{"formula": "moncheite (platinum ditelluride)", "xc": "DFT (LDA)", "density of states at the Fermi level [states/eV per atom]": 0.454}
{"formula": "BaSrF4", "sg": "P4/nmm", "case": "+1% biaxial strain in the (001) plane, other dimensions held", "xc": "DFT-PBEsol", "mean nearest-neighbor separation [Å]": 2.579, "minimum distance from Sr to its nearest neighbors [Å]": 2.546, "largest Sr–ligand distance in the first coordination shell [Å]": 2.551}
{"formula": "SnSi2Ge3", "sg": "P3m1", "case": "biaxially strained by +1% in the (0001) plane", "xc": "DFT-PBE", "electronic DOS in a window of about ±0.2 eV centered on the Fermi energy [states/eV per atom]": 0.042}
{"formula": "NiPtSi", "sg": "F-43m", "xc": "DFT-r2SCAN", "remark": "doubtful: it includes the strain energy of another functional's geometry", "enthalpy of formation [eV per atom]": -0.6}